First-principles data

HSE06 (partly with r2SCAN force constants) + T-matrix and Boltzmann transport run on 3C-silicon carbide, interstitial Fe, charge state 0, 2 unpaired spins (remark: the same calculation in r2SCAN missed its lab check; leaves out scattering by the defect's spin or reorientation; may not be converged in the phonon mesh; rough, as it's largely extrapolated to long waves; from a small supercell, whose images affect the defect strongly) finished: phonon thermal conductivity at 300 K and a defect density of 1 × 10²¹ cm⁻³ = 75.0 W/(m K)
PBEsol (partly with r2SCAN force constants) + T-matrix and Boltzmann transport run on wurtzite aluminum nitride, interstitial H, defect charge +1, conc. 1E20 cm-3, w/o free-carrier scattering, directional avg. (remark: the same calculation in r2SCAN missed its lab check on dopants that give free carriers; the defect's scattering is probably a little low; rough, as an atom is too loosely held to be harmonic) finished: lattice thermal conductivity at 300 K with defect scattering from force-constant changes only (defect mass neglected) = 110 W/(m K)
HSE06 (partly with r2SCAN force constants) + T-matrix and Boltzmann transport run on ZnInGaO4 (indium gallium zinc oxide) (space group R3m), Fe substituting for In, modeled as ordered, defect of charge +2 with 3 unpaired spins, ignoring phonon scattering by free carriers, mean over all directions (remark: the same calculation in r2SCAN missed its lab check on dopants that give free carriers; the defect's scattering is probably a little low; leaves out scattering by the defect's spin or reorientation; the change in the bonds probably reaches beyond the atoms calculated; the real, disordered material conducts heat much less well) finished: phononic thermal conductivity at 300 K with 1 × 10¹⁷ defects per cubic centimeter = 25.4 W/(m K), phonon thermal conductivity at 300 K and a defect density of 1 × 10¹⁸ cm⁻³ = 25.3 W/(m K), κL at 300 K with 1 × 10¹⁹ defects/cm³ = 24.7 W/(m K), lattice thermal conductivity at 300 K for a defect concentration of 1 × 10²⁰ cm⁻³ = 20.7 W/(m K), phonon thermal conductivity at 300 K and a defect density of 1 × 10²¹ cm⁻³ = 12.0 W/(m K)
PBEsol (partly with r2SCAN force constants) + T-matrix and Boltzmann transport run on BN (space group F-43m), Si on B's site, charge +1, no free-carrier scattering (remark: the same calculation in r2SCAN missed its lab check on dopants that give free carriers; the defect's scattering is probably a little low) finished: phononic thermal conductivity at 300 K with 1 × 10¹⁷ defects per cubic centimeter = 868 W/(m K), phonon thermal conductivity at 300 K and a defect density of 1 × 10¹⁸ cm⁻³ = 857 W/(m K), κL at 300 K with 1 × 10¹⁹ defects/cm³ = 779 W/(m K), lattice thermal conductivity at 300 K for a defect concentration of 1 × 10²⁰ cm⁻³ = 524 W/(m K), phonon thermal conductivity at 300 K and a defect density of 1 × 10²¹ cm⁻³ = 240 W/(m K)
r2SCAN + T-matrix and Boltzmann transport run on beta-Ga2O3 (space group C2/m), Pt on Ga's site, octahedral Ga site, charge +1, no free-carrier scattering, 1e20 defects/cm³, axes b < c < a (remark: this method missed its lab check on dopants that give free carriers; the defect's scattering is probably a little low) finished: lattice thermal conductivity κ_lat in the [100] direction at 300 K = 12.8 W/(m K), κL along b at 300 K = 20.4 W/(m K), lattice contribution to the thermal conductivity normal to both the a and b axes at 300 K = 16.5 W/(m K)
r2SCAN + T-matrix and Boltzmann transport run on cubic diamond (carbon), substitutional Y, q = -1, no scattering by free electrons or holes (remark: this method missed its lab check on dopants that give free carriers; rough, as it's largely extrapolated to long waves) finished: phonon thermal conductivity at 300 K and a defect density of 1 × 10²¹ cm⁻³ = 78.8 W/(m K)
HSE06 (partly with r2SCAN force constants) + T-matrix and Boltzmann transport run on alpha-Al2O3 (space group R-3c), Sb on Al's site, charge -2, Sb relaxed off the site, no free-carrier scattering, 1e20 defects/cm³, averaged over directions (remark: the same calculation in r2SCAN missed its lab check on dopants that give free carriers; the defect's scattering is probably a little low; may not be converged in the phonon mesh; the change in the bonds probably reaches beyond the atoms calculated) finished: lattice thermal conductivity at 300 K with defect scattering from force-constant changes only = 26.0 W/(m K)